| formula | symmetry | method | number of 5p electrons per barium atom in filled states | band center ε_5p − E_VBM of occupied Ba states [eV] | number of 4d electrons per molybdenum atom in filled states | band center ε_4d − E_VBM of occupied Mo states [eV] | number of 2p electrons per oxygen atom in filled states | band center ε_2p − E_VBM of occupied O states [eV] |
|---|---|---|---|---|---|---|---|---|
| Ba2SrMoO6 | C2/m | DFT (r2SCAN) | 5.9 | -10.78 | 3.3 | -3.78 | 5.1 | -1.66 |